We ran RPBE on r2SCAN geometries on V on Ru's site in amorphous Ru46W28N26 (mean over sites) (remark: not checked against measurements; a learned potential made the glass; other atoms move most in some hops; some hops don't start from their lowest state; some hops differ from the host atom's; only 2 sites gave a value; sites were chosen for an easy hop of the host's atom) and found that its ΔQ relative to Ru self-diffusion (ΔE_m − E_b, vacancy mechanism, E_b > 0 for attraction) is -0.57 eV.
We ran r2SCAN on substitutional gold on an ruthenium site in a-Ru72B28 (mean of the per-site values) (remark: this method missed its lab check; a learned potential made the glass; some hops end in hardly any well; some hops differ from the host atom's; sites were chosen for an easy hop of the host's atom) and found that its ΔQ relative to Ru self-diffusion (ΔE_m − E_b, vacancy mechanism, E_b > 0 for attraction) is -0.76 eV.
We ran RPBE on r2SCAN geometries on V-for-Ru substitution in amorphous Ru70Ta30 (mean of the per-site values) (remark: the same calculation in r2SCAN missed its lab check; a learned potential made the glass; sites were chosen for an easy hop of the host's atom) and found that its ΔQ relative to Ru self-diffusion (ΔE_m − E_b, vacancy mechanism, E_b > 0 for attraction) is -0.25 eV.
We ran RPBE on r2SCAN geometries on substitutional indium on an ruthenium site in a-Ru72B28 (mean of the per-site values) (remark: the same calculation in r2SCAN missed its lab check; a learned potential made the glass; some hops differ from the host atom's; only 1 site gave a value; sites were chosen for an easy hop of the host's atom) and found that its ΔQ relative to Ru self-diffusion (ΔE_m − E_b, vacancy mechanism, E_b > 0 for attraction) is -1.44 eV.